Simulation summary

Ag2CuSn2 in Fmmm / rVV10 / D(E) averaged from about 0.4 eV below to about 0.4 eV above E_F: 0.381 states/eV per atom
Ag2HgSnSe2Te2 in #42 / DFT (r2SCAN) / D(E) averaged from about 0.4 eV below to about 0.4 eV above E_F: 0.126 states/eV per atom
MgCoNi2C in #123, Co_Ni (q = 0) center, 30-atom supercell / mBEEF / D(E) averaged from about 0.4 eV below to about 0.4 eV above E_F: 0.623 states/eV per atom
SrNiGe3 in #107, v_Sr (q = 0) center, 25-atom supercell / rev-vdW-DF2 / D(E) averaged from about 0.4 eV below to about 0.4 eV above E_F: 0.377 states/eV per atom
La2Pd5Ge2 in #123, Pd_La (q = 0) center (12-fold site), 36-atom supercell / BEEF-vdW / D(E) averaged from about 0.4 eV below to about 0.4 eV above E_F: 0.535 states/eV per atom
ordered Ta0.125Nb1.875C in #8 / DFT (r2SCAN) / D(E) averaged from about 0.4 eV below to about 0.4 eV above E_F: 0.363 states/eV per atom
Mg5In in #12, Al_Mg center (site 3 of 3), site fraction 1/45 / optB88-vdW / D(E) averaged from about 0.4 eV below to about 0.4 eV above E_F: 0.365 states/eV per atom
MnFe4Pt3Ni4 in Pmmm, neutral Fe vacancy (site 1 of 3), 48-atom cell / DFT (r2SCAN) / D(E) averaged from about 0.4 eV below to about 0.4 eV above E_F: 0.572 states/eV per atom / spin polarisation near the Fermi level: -50.55 % / total spin moment per cell: 79.43 μ_B / largest atomic spin magnetic moment: 3.982 μ_B
MgCuSTe in #9 / DFT (LDA) / D(E) averaged from about 0.4 eV below to about 0.4 eV above E_F: 0.288 states/eV per atom
Nb8CN4 in P4/mmm, Cl substituting for C, 1 in 4 / hybrid DFT (HSE06) / D(E) averaged from about 0.4 eV below to about 0.4 eV above E_F: 0.470 states/eV per atom
Nb4FeP in #124, P_Fe (q = 0) center, 24-atom supercell / v2-sregTM / D(E) averaged from about 0.4 eV below to about 0.4 eV above E_F: 0.861 states/eV per atom
Ta6Nb5 in #12 / hybrid DFT (HSE06) / D(E) averaged from about 0.4 eV below to about 0.4 eV above E_F: 1.108 states/eV per atom